DFT results

We ran HSE06 on Cu at an interstitial site (Cu_i) in monoclinic HfO2 (space group P2_1/c) (lowest-energy structure taken separately for each charge) (remark: not checked against measurements) and found that its relaxation volume ΔV_rel of the +1 charge state, Fermi energy at the valence band edge is 6.1 Å3, its relaxation volume (charge state +1, electron reservoir at the CBM) is 6.2 Å3, its dΔE_f/dε for (001) in-plane biaxial strain (positive in tension), q = +1, ε_F = 0 at the VBM is -93 meV/% and its rate of change of formation energy with axial tensile strain, stress applied along [100] only, charge +1, electron chemical potential at the valence band maximum is -10 meV/%.
When C at a vacancy trap site in Ta (space group Im-3m) (nearest neighbors of C: 6 Ta) is calculated with r2SCAN (remark: rough, from a coarse k-mesh), the defect relaxation volume is -1.0 Å3.
When Ge on Hf's site in HfZrO4 (space group Pc) (an ordered alloy, in its lowest form at each charge) is calculated with r2SCAN (remark: not checked against measurements), the relaxation volume ΔV_rel of the +1 charge state, Fermi energy at the valence band edge is -0.3 Å3 and the relaxation volume (charge state +1, electron reservoir at the CBM) is 1.8 Å3.
When C at an interstitial site (C_i) in theta-NTa (space group P-6m2) (most stable configuration on the diffusion path) is calculated with r2SCAN (remark: a rival form or path lies close; not checked against measurements), the defect relaxation volume is 12.7 Å3.
We ran DD-r²SCAN on a defect pair of substitutional Mg on the Zr site and a missing O atom (Mg_Zr–V_O) in baddeleyite (O2Zr) (lowest-energy structure taken separately for each charge) (remark: not checked against measurements) and found that its relaxation volume ΔV_rel of the -2 charge state, Fermi energy at the valence band edge is 0.8 Å3, its relaxation volume (charge state -2, electron reservoir at the CBM) is 0.2 Å3, its dΔE_f/dε for (001) in-plane biaxial strain (positive in tension), q = -2, ε_F = 0 at the VBM is -73 meV/% and its rate of change of formation energy with axial tensile strain, stress applied along [100] only, charge -2, electron chemical potential at the valence band maximum is -86 meV/%.
We ran r2SCAN on a defect pair of substitutional N on the O site and substitutional Ti on the Ga site (N_O–Ti_Ga) in beta-Ga2O3 (lowest-energy structure taken separately for each charge) (remark: the pair may not be bound; not checked against measurements) and found that its relaxation volume ΔV_rel of the +2 charge state, Fermi energy at the valence band edge is 5.1 Å3, its relaxation volume (charge state +2, electron reservoir at the CBM) is 19.6 Å3, its dΔE_f/dε for (001) in-plane biaxial strain (positive in tension), q = +2, ε_F = 0 at the VBM is -207 meV/% and its rate of change of formation energy with axial tensile strain, stress applied along [100] only, charge +2, electron chemical potential at the valence band maximum is -97 meV/%.
When a substitutional Li dopant (Li_Ag) in Ag (space group Fm-3m) is calculated with PBEsol (remark: this method missed its lab check), the defect relaxation volume is -2.1 Å3, the strain derivative of the formation energy under tensile biaxial strain in the (111) plane is 18 meV/% and the ∂E_form/∂ε for [100] uniaxial loading with free lateral relaxation, tensile strain positive is 2 meV/%.
We ran HSE06 on a defect pair of antisite C on the Si sublattice and substitutional O on the C site (C_Si–O_C) in 4H-CSi (lowest-energy structure taken separately for each charge) (remark: not checked against measurements) and found that its relaxation volume ΔV_rel of the +2 charge state, Fermi energy at the valence band edge is -8.7 Å3, its relaxation volume (charge state +2, electron reservoir at the CBM) is -8.0 Å3, its dΔE_f/dε for (001) in-plane biaxial strain (positive in tension), q = +2, ε_F = 0 at the VBM is 80 meV/%, its dE_f/dε for uniaxial stress ∥ [100] (ε > 0 in tension, q = +2, E_F = E_VBM, min. over orientations) is -24 meV/% and its strain coefficient of the formation energy (tension positive) for uniaxial loading along [100] with free lateral relaxation, most positive over orientations, charge +2, Fermi level at E_V is 144 meV/%.
We ran r2SCAN on a defect pair of substitutional C on the N site and substitutional O on the N site (C_N–O_N) in β-N4Si3 (lowest-energy structure taken separately for each charge) (remark: the pair may not be bound; not checked against measurements) and found that its relaxation volume ΔV_rel of the +2 charge state, Fermi energy at the valence band edge is 0.8 Å3, its relaxation volume (charge state +2, electron reservoir at the CBM) is 5.4 Å3, its dΔE_f/dε for (001) in-plane biaxial strain (positive in tension), q = +2, ε_F = 0 at the VBM is -197 meV/% and its rate of change of formation energy with axial tensile strain, stress applied along [100] only, charge +2, electron chemical potential at the valence band maximum is -57 meV/%.
We ran DD-r²SCAN on a substitutional Au dopant (Au_C) in diamond (C) (lowest-energy structure taken separately for each charge) (remark: the spin is unsure) and found that its relaxation volume ΔV_rel of the +1 charge state, Fermi energy at the valence band edge is 15.0 Å3, its relaxation volume (charge state +1, electron reservoir at the CBM) is 15.8 Å3, its dΔE_f/dε for (001) in-plane biaxial strain (positive in tension), q = +1, ε_F = 0 at the VBM is -782 meV/%, its dE_f/dε for uniaxial stress ∥ [110] (ε > 0 in tension, q = +1, E_F = E_VBM, min. over orientations) is -435 meV/% and its strain coefficient of the formation energy (tension positive) for uniaxial loading along [110] with free lateral relaxation, most positive over orientations, charge +1, Fermi level at E_V is -339 meV/%.
We ran r2SCAN on antisite Ni on the Al sublattice (Ni_Al) in AlNi (space group Pm-3m) and found that its defect relaxation volume (216-site supercell) is -3.0 Å3, its nearest defect atom–Ni distance is 2.50 angstrom and its Bader charge on the Ni point-defect atom is -0.22 e.
We ran r2SCAN on a defect pair of substitutional O on the N site and substitutional O on the N site (O_N–O_N) in wurtzite AlN (space group P6_3mc) (lowest-energy structure taken separately for each charge) (remark: not checked against measurements) and found that its relaxation volume of the defect with charge 0 is 5.3 Å3, its rate of change of formation energy with (001) in-plane biaxial tensile strain at charge 0 is -120 meV/%, its dE_f/dε for uniaxial stress ∥ [100] (ε > 0 in tension, q = 0, min. over orientations) is -129 meV/% and its strain derivative of the defect formation energy for uniaxial stress along [100] (tensile strain positive), charge state 0, maximum over defect orientations is 32 meV/%.
We ran r2SCAN on Sc at an interstitial site (Sc_i) in diamond cubic Si (lowest-energy structure taken separately for each charge) and found that its relaxation volume ΔV_rel of the +2 charge state, Fermi energy at the valence band edge is 16.2 Å3, its relaxation volume (charge state +2, electron reservoir at the CBM) is 10.6 Å3, its dΔE_f/dε for (001) in-plane biaxial strain (positive in tension), q = +2, ε_F = 0 at the VBM is -124 meV/%, its dE_f/dε for uniaxial stress ∥ [110] (ε > 0 in tension, q = +2, E_F = E_VBM, min. over orientations) is -60 meV/% and its strain coefficient of the formation energy (tension positive) for uniaxial loading along [110] with free lateral relaxation, most positive over orientations, charge +2, Fermi level at E_V is -57 meV/%.
When a defect pair of a substitutional vanadium dopant and a vacancy in Cu (space group Fm-3m) (most stable configuration on the diffusion path) is calculated with RPBE (remark: the same calculation in PBEsol missed its lab check), the defect relaxation volume is -0.6 Å3.
When interstitial Ni in α-Al2O3 (space group R-3c) (in its lowest form at each charge) is calculated with r2SCAN (remark: not checked against measurements), the relaxation volume of the defect with charge 0 is 12.6 Å3, the rate of change of formation energy with (001) in-plane biaxial tensile strain at charge 0 is -259 meV/%, the dE_f/dε for uniaxial stress ∥ [100] (ε > 0 in tension, q = 0, min. over orientations) is -102 meV/% and the strain derivative of the defect formation energy for uniaxial stress along [100] (tensile strain positive), charge state 0, maximum over defect orientations is -75 meV/%.
When a defect pair of a substitutional Al dopant and a vacancy (Al_Ir–V_Ir) in fcc Ir (most stable configuration on the diffusion path) is calculated with RPBE (remark: the same calculation in PBEsol missed its lab check), the defect relaxation volume is -5.6 Å3.
We ran r2SCAN on N at an interstitial site (N_i) in Si2Ta (space group P6_222) and found that its defect relaxation volume (243-site supercell) is 10.4 Å3, its nearest defect atom–Si distance is 1.72 angstrom and its Bader charge on the N point-defect atom is -2.24 e.
We ran r2SCAN on a defect pair of a missing O atom and a missing O atom (V_O–V_O) in zircon-type O4SiZr (lowest-energy structure taken separately for each charge) (remark: not checked against measurements) and found that its relaxation volume ΔV_rel of the +1 charge state, Fermi energy at the valence band edge is -2.7 Å3 and its relaxation volume (charge state +1, electron reservoir at the CBM) is 1.8 Å3.
When Pd at an interstitial site (Pd_i) in α-GaN (most stable configuration on the diffusion path) is calculated with HSE06 (remark: a rival form or path lies close; not checked against measurements), the relaxation volume ΔV_rel of the +2 charge state, Fermi energy at the valence band edge is 18.4 Å3 and the relaxation volume (charge state +2, electron reservoir at the CBM) is 30.6 Å3.
We ran PBEsol on a defect pair of substitutional Sn on the Ga site and a missing Ga atom (Sn_Ga–V_Ga) in ZB AsGa (most stable configuration on the diffusion path) (remark: a rival form or path lies close; the same calculation in r2SCAN missed its lab check) and found that its relaxation volume ΔV_rel of the -2 charge state, Fermi energy at the valence band edge is -10.4 Å3 and its relaxation volume (charge state -2, electron reservoir at the CBM) is -44.6 Å3.
When a defect pair of substitutional C on the Si site and a missing O atom (C_Si–V_O) in α-quartz O2Si (space group P3_221) (lowest-energy structure taken separately for each charge) is calculated with HSE06 (remark: depends on the cell's size; not checked against measurements), the relaxation volume ΔV_rel of the -2 charge state, Fermi energy at the valence band edge is -17.7 Å3, the relaxation volume (charge state -2, electron reservoir at the CBM) is -51.3 Å3, the dΔE_f/dε for (001) in-plane biaxial strain (positive in tension), q = -2, ε_F = 0 at the VBM is 41 meV/%, the dE_f/dε for uniaxial stress ∥ [100] (ε > 0 in tension, q = -2, E_F = E_VBM, min. over orientations) is -38 meV/% and the strain coefficient of the formation energy (tension positive) for uniaxial loading along [100] with free lateral relaxation, most positive over orientations, charge -2, Fermi level at E_V is 75 meV/%.
When a substitutional Co dopant (Co_Au) in fcc Au is calculated with RPBE (remark: the same calculation in PBEsol missed its lab check), the defect relaxation volume is -4.9 Å3, the strain derivative of the formation energy under tensile biaxial strain in the (111) plane is 21 meV/% and the ∂E_form/∂ε for [100] uniaxial loading with free lateral relaxation, tensile strain positive is 3 meV/%.
When substitutional P on the Co site (P_Co) in fluorite-type CoSi2 is calculated with PBEsol (remark: not checked against measurements), the defect relaxation volume is 6.7 Å3, the strain derivative of the formation energy under tensile biaxial strain in the (001) plane is -63 meV/% and the ∂E_form/∂ε for [100] uniaxial loading with free lateral relaxation, tensile strain positive is -20 meV/%.
When H at an interstitial site (H_i) in zinc-blende TeZn (lowest-energy structure taken separately for each charge) is calculated with HSE06 (remark: not checked against measurements), the relaxation volume ΔV_rel of the +1 charge state, Fermi energy at the valence band edge is 19.1 Å3, the relaxation volume (charge state +1, electron reservoir at the CBM) is 36.6 Å3, the dΔE_f/dε for (001) in-plane biaxial strain (positive in tension), q = +1, ε_F = 0 at the VBM is -53 meV/%, the dE_f/dε for uniaxial stress ∥ [110] (ε > 0 in tension, q = +1, E_F = E_VBM, min. over orientations) is -33 meV/% and the strain coefficient of the formation energy (tension positive) for uniaxial loading along [110] with free lateral relaxation, most positive over orientations, charge +1, Fermi level at E_V is -19 meV/%.
We ran RPBE on interstitial O in Pt (space group Fm-3m) (in the lowest form on its migration path) (remark: the same calculation in PBEsol missed its lab check) and found that its defect relaxation volume is 13.3 Å3.
When substitutional F (F_Al) in the off-centre configuration in Al3Ni2 (space group P-3m1) (1a sublattice of Al) is calculated with r2SCAN, the defect relaxation volume (180-site supercell) is 1.3 Å3, the nearest defect atom–Al distance is 1.84 angstrom, the off-centre displacement of the F defect atom from its site is 1.23 angstrom and the Bader charge on the F point-defect atom is -0.88 e.
When substitutional Mn on the Ga site (Mn_Ga) in CuAu-I ordered As2GaIn (ordered phase of the alloy, minimum-energy defect configuration at each q) is calculated with r2SCAN (remark: not checked against measurements), the relaxation volume ΔV_rel of the -1 charge state, Fermi energy at the valence band edge is 3.1 Å3, the relaxation volume (charge state -1, electron reservoir at the CBM) is -12.3 Å3, the dΔE_f/dε for (001) in-plane biaxial strain (positive in tension), q = -1, ε_F = 0 at the VBM is 4 meV/% and the change in formation energy per unit tensile strain under uniaxial stress along [100] of the tetragonal cell, charge state -1, Fermi level at the valence band maximum is 2 meV/%.
When N at an interstitial site (N_i) in GaInO4Zn (space group P2/m) (cation-ordered cell, minimum-energy defect configuration for every charge state) is calculated with DD-r²SCAN (remark: not checked against measurements), the relaxation volume of the defect with charge 0 is 11.8 Å3.
When a defect pair of substitutional C on the B site and H at an interstitial site (C_B–H_i) in zinc-blende BN (lowest-energy structure taken separately for each charge) is calculated with DD-r²SCAN (remark: not checked against measurements), the relaxation volume of the defect with charge 0 is 4.8 Å3, the rate of change of formation energy with (001) in-plane biaxial tensile strain at charge 0 is -193 meV/%, the dE_f/dε for uniaxial stress ∥ [110] (ε > 0 in tension, q = 0, min. over orientations) is -229 meV/% and the strain derivative of the defect formation energy for uniaxial stress along [110] (tensile strain positive), charge state 0, maximum over defect orientations is 34 meV/%.
We ran PBEsol on S on Si's site in α-MoSi2 (space group I4/mmm) (remark: not checked against measurements) and found that its defect relaxation volume is 0.5 Å3, its strain derivative of the formation energy under tensile biaxial strain in the (001) plane is -41 meV/% and its ∂E_form/∂ε for [100] uniaxial loading with free lateral relaxation, tensile strain positive is -15 meV/%.
When substitutional Pd on the Ti site (Pd_Ti) in rock-salt NTi is calculated with PBEsol (remark: not checked against measurements), the defect relaxation volume is 4.9 Å3, the lower bound over defect orientations of the formation energy change per unit tensile biaxial strain in the (001) plane is -163 meV/%, the largest (most positive or least negative) strain derivative of the formation energy among defect orientations, (001) biaxial tension is -115 meV/%, the dE_f/dε for uniaxial stress ∥ [100] (ε > 0 in tension, min. over orientations) is -88 meV/% and the highest slope of formation energy vs. tensile strain among defect orientations, uniaxial stress along [100] is -48 meV/%.
When substitutional W (W_Si) in the off-centre configuration in Si2Zr (space group Cmcm) (Si site, Wyckoff 4c, nearest neighbor Si, d_NN = 2.39 Å) is calculated with r2SCAN, the defect relaxation volume (216-site supercell) is 6.3 Å3, the nearest defect atom–Si distance is 2.63 angstrom, the off-centre displacement of the W defect atom from its site is 0.79 angstrom and the Bader charge on the W point-defect atom is -0.23 e.